1. orthorhombic Na₂SiP₂ (Ibam): GGA-PBEsol formation energy -0.41 eV per atom
2. Co2P2O7 (C2/m): MACE-MPA-0 (machine-learned potential) lowest optical phonon at the zone centre (negative if imaginary) 65.64 cm⁻¹
3. rhombohedral PbSn₂Cu₃ (R32): HSE06 hybrid DFT calculated band gap 0.00 eV
4. rhombohedral Cu₂Mo (R3̄m): GGA-PBEsol volume 13.0 Å³ per atom
5. Al4N3P (Pm): HISS (remark: without LO-TO splitting) highest zone-center phonon 755 cm⁻¹
6. rhombohedral Mo₃NiSe₈ (R3̄): MACE-MPA-0 (machine-learned potential) lowest optical phonon at the zone centre (negative if imaginary) 17.91 cm⁻¹
7. ScGaAl2N4 (P-42m), -4.5% uniaxial strain along [001]: DD-r2SCANH calculated smallest direct gap 5.150 eV
8. orthorhombic HgCa (Cmcm): MACE-MPA-0 (machine-learned potential) lowest optical phonon at the zone centre (negative if imaginary) 45.23 cm⁻¹